{"formula": "low-cristobalite SiO2(101) (single-silanol coverage: 4.9 nm⁻²)", "case": "band of the O-H stretch of weakly hydrogen-bonded OH bonded to Si (the higher in wavenumber of 2 such; 3 modes per cell) at the reacting site before the step O-HfCl3* + Me2NNH2 → O-HfCl2(NHNMe2)* + HCl (earlier: HfCl4 binds at O-H and loses Cl as HCl), slab model with a cell area of 1.6 nm²", "xc": "PBEsol", "remark": "such values missed their lab check in r2SCAN+rVV10", "intensity-weighted centroid of the harmonic frequencies [cm-1]": 3593}
{"formula": "a-InGaZnO4 terminated by OH at an areal density of 6.9 nm⁻²", "case": "band of the O-H stretch of hydrogen-bonded OH bonded to Ga and In (the higher in wavenumber of 2 such; one mode per cell) at the reacting site after the step O-H* + MoO2Cl2 → O-MoO2Cl* + HCl, slab model with a cell area of 1.2 nm²", "xc": "PBEsol", "remark": "such values missed their lab check in r2SCAN+rVV10; one small patch, and a learned potential made the glass; the product may have lower forms", "harmonic normal-mode frequency [cm-1]": 3163}
{"formula": "otherwise hydrogen-terminated Si(110) surface", "case": "loss peak (mostly the Si-H stretch of SiH bonded to three Si; the higher in wavenumber of 2 such) in the infrared difference spectrum (after less before, reacting groups only, field normal to the surface, 20 cm-1 line width) of the step SiCl4(g) → SiCl3* + Cl* (at two bonded surface atoms (bare Si and bare Si)), slab model with a cell area of 1.3 nm²", "xc": "r2SCAN+rVV10", "remark": "the product may have lower forms", "harmonic normal-mode frequency [cm-1]": 2154}
{"formula": "hydroxylated α-Al2O3(0001) with a bridging OH density of 15.3 nm⁻²", "case": "band of the bend of CH bonded to two C and Ru (mixed with the C-C stretch of CH bonded to two C and Ru; wag of CH2 bonded to two C; the highest in wavenumber of 7 such; 2 modes per cell) at the reacting site after the step Ru(chd)(CO)3 → Ru(chd)(CO)2* + CO (chd = 1,3-cyclohexadiene), slab model with a cell area of 1.4 nm²", "xc": "PBEsol", "remark": "such values missed their lab check in r2SCAN+rVV10; the product may have lower forms", "intensity-weighted centroid of the harmonic frequencies [cm-1]": 1380}
{"formula": "beta-Si3N4", "sg": "P63/m", "case": "Al on Si's site next to a vacancy of N, charge -1, Cs symmetry, local vibrational mode: the 2nd highest of 2, mostly of atoms other than the defect's Al, in a phonon gap", "xc": "PBEsol at r2SCAN's lattice", "remark": "its lab check passed, but had no case like this", "mode frequency (harmonic) [cm-1]": 819}
{"formula": "wurtzite GaN", "sg": "P63mc", "case": "In on Ga's site next to Si on Ga's site, charge +1, C1 symmetry, local vibrational mode: the 2nd highest of 7, mainly a stretch of N-Si", "xc": "r2SCAN", "mode frequency (harmonic) [cm-1]": 791, "ω_harm (defect ²⁸Si → ³⁰Si) [cm-1]": 785, "harmonic wavenumber after ¹⁴N → ¹⁵N isotope substitution at an N site 1.77 Å from the defect Si atom [cm-1]": 778}
{"formula": "clean Mo(110)", "case": "band of the symmetric Mo-Si stretch of SiH bonded to three Mo (one mode per cell) at the reacting site after the step SiH4 → SiH3* + H*, slab model with a cell area of 1.1 nm²", "xc": "PBEsol", "remark": "such values missed their lab check in r2SCAN+rVV10; the product may have lower forms", "harmonic normal-mode frequency [cm-1]": 368}
{"formula": "clean Ru(0001)", "case": "band of the W-F stretch of F bonded to Ru and W (mixed with the skeletal bend at W bonded to five F and three Ru; the lower in wavenumber of 2 such; one mode per cell) at the reacting site after the step WF6 → WF5* + F*, slab model with a cell area of 1.0 nm²", "xc": "rev-vdW-DF2", "remark": "such values missed their lab check in r2SCAN+rVV10; the product may have lower forms", "harmonic normal-mode frequency [cm-1]": 356}
{"formula": "HfO2 (hafnium oxide)", "sg": "Pca21, orthorhombic", "case": "C_O-Y_Hf pair, charge 0, at a 4-fold site of O, C1 symmetry, local vibrational mode: the only one, mainly a stretch of O-C", "xc": "RPBE at r2SCAN's lattice", "remark": "its lab check passed, but had no case like this", "mode frequency (harmonic) [cm-1]": 883}
{"formula": "CuAu-I ordered InGaAs2", "sg": "P-4m2, tetragonal", "case": "V_In-H_i pair, In and Ga in alternate (001) planes (the real alloy is mostly random), charge -1, Cs symmetry, local vibrational mode: the 2nd highest of 3, a bend or wag of H across its bond to As", "xc": "RPBE at r2SCAN's lattice", "ω_harm (64-site cell, 1 k-point) [cm-1]": 574}
{"formula": "2H-WSe2", "sg": "P63/mmc", "case": "Nb on W's site next to P on Se's site, 2H polytype, at the measured lattice, charge 0, Cs symmetry, local vibrational mode: the highest of 3", "xc": "RPBE", "mode frequency (harmonic) [cm-1]": 367}
{"formula": "HfZrO4 (HZO)", "sg": "Pc, monoclinic", "case": "C_O-Sr_Hf pair, polar orthorhombic phase, Hf and Zr in alternate (001) planes, charge -2, at a 4-fold site of O, C1 symmetry, local vibrational mode: the only one, an asymmetric Zr-C-Hf stretch", "xc": "RPBE at r2SCAN's lattice", "remark": "its lab check passed, but had no case like this", "mode frequency (harmonic) [cm-1]": 866}